an O vacancy in amorphous In-Ga oxide (In:Ga = 3:1), 180-atom sample no. 3
functional: DFT (r2SCAN)
remark: a learned potential made the glass; not checked against measurements; the RPA puts such levels lower in energy
transition level below conduction band (+2/0, between each charge's most stable site): -0.66 eV

diamond cubic Si in Fd-3m, As on Si's site next to Se on Si's site, net spin 0 μB at charge +1 and 1 μB at charge 0
functional: HISS
remark: such values missed their lab check
emission width at 0 K (electron capture at charge +1): 0.06 eV
emission width at 0 K (hole capture at charge 0): 0.07 eV